Simulation summary

Crystal & Symmetry & Functional & Result \\
\hline
Ge3As3Te2 & R-3m & HSE & theoretical energy gap 0.00 eV \\
As2CoK2 & Cmcm & r2SCAN+rVV10 & DOS at the Fermi level 0.278 per eV per atom \\
AlO9P3 & C2/c & r²SCAN & net magnetization 0.00 μB per atom \\
Cl3Ti & P6322 & GGA-PBE & max. atomic moment 0.83 μB; saturation magnetization 0.13 T; abs(P(EF)) 100 %; magnetic energy difference ΔE = E_other − EFM (lowest-energy other order) 38 meV per magnetic atom \\
AgNaTe & Pnma & HSE & theoretical energy gap 1.20 eV \\
VW3 & Fm-3m & r²SCAN & modulus of rigidity (G) 125 GPa; Young modulus 327 GPa \\
NaEu2Cl6 & P-3 & r²SCAN & volume per atom 23.6 Å³ per atom \\
KCo2(PO4)2 & R-3 & r²SCAN & crystallographic density Dx 3.45 g/cm³; energy relative to competing phases 15 meV atom⁻¹; cohesive energy Ec 5.09 eV/atom \\
BrLuO & P213 & HSEsol & net magnetization 0.00 μB per atom \\
RbSbSe2 & R-3m & r²SCAN & crystallographic density Dx 4.88 g/cm³; energy relative to competing phases 61 meV atom⁻¹; cohesive energy Ec 2.85 eV/atom \\
AuRb3Sn4 & Pmmn & r²SCAN & E_form -0.39 eV/atom \\
CrFO & P-3 & r2SCAN+rVV10 & max. atomic moment 2.36 μB; saturation magnetization 0.00 T; magnetic energy difference ΔE = E_other − EFM (lowest-energy other order) -46 meV per magnetic atom \\